Simulation summary

SrO2 (strontium oxide) (C2/c), (110) face, O-terminated, with Sr beneath, from the bulk band edges / HSE06 hybrid DFT / electron affinity χ 0.57 eV
MgAu2F8 (magnesium gold fluoride) (P2_1/c), (001) face, F-terminated, with F and Au beneath, from the bulk band edges / HSE06 hybrid DFT / electron affinity χ 6.96 eV
FeMo3S4 (iron molybdenum sulfide) (P-1), (100) face, Fe-terminated, with S beneath, from the bulk band edges / r2SCAN meta-GGA / electron affinity χ 4.48 eV
MnS14Si2Y6(10-10) surface (P3), terminated by half a layer of Mn, with S beneath, from the bulk band edges / HSE06 hybrid DFT / electron affinity χ 2.86 eV
ZnMoO4 (zinc molybdenum oxide) (P2/c), (010) face, terminated by 2 O, with Zn beneath, from the bulk band edges / r2SCAN meta-GGA / electron affinity χ 4.77 eV
K2NdP2S7(10-2) surface (P2_1/c), K-terminated, with S beneath, from the bulk band edges / HSE06 hybrid DFT (remark: 4f levels left out) / electron affinity χ 2.37 eV
CaTi2O4-type Cr2MgO4(131) surface, terminated by half a layer of O, with half a layer of MgO, half a layer of Cr2O, half a layer of MgO, half a layer of O and O beneath, from the bulk band edges / HSE06 hybrid DFT / electron affinity χ 1.19 eV
MoO3-II(001) surface, O-terminated, with Mo beneath, from the bulk band edges / HSE06 hybrid DFT / electron affinity χ 6.32 eV; vs observed: MoO3 (Pnma): electron affinity 6.4 eV
La2MoO6 (lanthanum molybdenum oxide) (I4_1/acd), (112) face, O-terminated, with 2 La beneath, from the bulk band edges / HSE06 hybrid DFT / electron affinity χ 2.14 eV
NaCl-type NTm(100) surface, NTm-terminated, with NTm beneath, from the bulk band edges / r2SCAN meta-GGA (remark: 4f levels left out) / electron affinity χ 3.02 eV
MnO7P2(010) surface (P2_1/c), O-terminated, with O beneath, from the bulk band edges / HSE06 hybrid DFT / electron affinity χ 6.14 eV
alpha-Gd2O7Si2(01-1) surface, terminated by 3 O, with O beneath, from the bulk band edges / r2SCAN meta-GGA / electron affinity χ 3.16 eV